r²SCAN+rVV10, from the Fermi surface run on In2MoS2 [P-3m1] finished: average unscreened plasma frequency = 5.13 eV
r²SCAN run on K2SiP2 [Ibam] finished: pressure derivative of the average refractive index (dn/dP) = 12.80 10⁻³ per GPa, largest stress-optical coefficient = 31.68 per TPa, maximum M2 (longitudinal acoustic mode) = 20.53 10⁻¹⁵ s³/kg, highest value of the Brillouin figure n⁷p²/(ρv) = 1008.7 10⁻⁹ m² s/kg